Simulation summary

According to BLYP, NaAg$_{3}$ZrSe$_{2}$S$_{2}$ in Cmm2 has a formation enthalpy of -0.85 eV/atom.
At the HSE06 level, HfRuNiSi$_{2}$ in I-4m2 (remark: doubtful: it includes the strain energy of another functional's geometry) shows a formation enthalpy of -0.84 eV/atom.
According to OFR2, Al$_{3}$SbAs$_{2}$ in Cmcm has a formation enthalpy of -0.18 eV/atom.
According to r2SCAN+SOC, SnSb3 in R-3m (remark: doubtful: it includes the strain energy of another functional's geometry) has a formation enthalpy of 0.01 eV/atom.
According to r2SCAN+rVV10, NbNiSn in F-43m has a formation enthalpy of -0.21 eV/atom.
According to r²SCAN, ordered Zr$_{0.25}$Ti$_{0.75}$CoNiZn in I222 has a formation enthalpy of -0.31 eV/atom.
According to HSE06, ordered ScTe$_{0.5}$S$_{0.5}$ in P6$_{3}$/mmc (remark: doubtful: it includes the strain energy of another functional's geometry) has a formation enthalpy of -1.73 eV/atom.
According to PBEsol, ScGaO3 in R-3 has a formation enthalpy of -2.70 eV/atom.
According to r²SCAN, C$_{2}$Sn$_{5}$Pb in Pmm2 has a formation enthalpy of 0.67 eV/atom.
At the rMS-RPBEl level, NbRu$_{3}$ in P6$_{3}$/mmc (remark: doubtful: it includes the strain energy of another functional's geometry) shows a formation enthalpy of -0.13 eV/atom.
According to PBEsol, Mg4La6BC in C2/m has a formation enthalpy of -0.01 eV/atom.
According to SevenNet-l3i5 (machine-learned potential), MnCo5Zn2 in I4/mmm has a formation enthalpy of 0.04 eV/atom.
According to PBEsol, ordered Hg$_{0.4}$Zn$_{0.6}$Se$_{0.4}$S$_{0.2}$Te$_{0.4}$ in Cm has a formation enthalpy of -0.39 eV/atom.
At the LDA level, Na$_{4}$H$_{4}$Cl$_{5}$F$_{3}$ in Cm (remark: doubtful: it includes the strain energy of another functional's geometry) shows a formation enthalpy of -1.72 eV/atom.
According to HSE06, AgHg2GaS4 in I-42m has a formation enthalpy of -0.42 eV/atom.
According to mBEEF, V$_{4}$MoSn in Amm2 (remark: doubtful: it includes the strain energy of another functional's geometry) has a formation enthalpy of -0.10 eV/atom.
At the rSCAN level, MgIn2SnO6 in R3 (remark: doubtful: it includes the strain energy of another functional's geometry) shows a formation enthalpy of -2.08 eV/atom.
According to HSE06, LaAuO in P4/nmm has a formation enthalpy of -2.27 eV/atom.
At the r²SCAN level, LaNiGe in P4/nmm shows a formation enthalpy of -0.73 eV/atom.
According to rVV10, SnHgSe$_{2}$ in R3m has a formation enthalpy of -0.15 eV/atom.
According to HSE06, ordered BeSe$_{0.5}$Te$_{0.5}$ in I-42d has a formation enthalpy of -0.69 eV/atom.
According to r²SCAN, CsInBr$_{3}$ in R-3 has a formation enthalpy of -1.54 eV/atom.
At the PBEsol level, GdNi$_{4}$As$_{2}$ in P4$_{2}$/mnm shows a formation enthalpy of -0.67 eV/atom.
At the r²SCAN level, CoAlGe in P4/nmm shows a formation enthalpy of -0.27 eV/atom.